Computed values

| formula | space group | case | functional | calculated band-gap energy [eV] |
|---|---|---|---|---|
| RhCo3Pt | - | film, in (11-20) orientation,, about 8 Å thick, with Ir for the outermost Rh | DFT-r2SCAN | 0.00 |
| ScHfNi (001) surface | Pnma | 15.3 Å film | optB86b-vdW | 0.00 |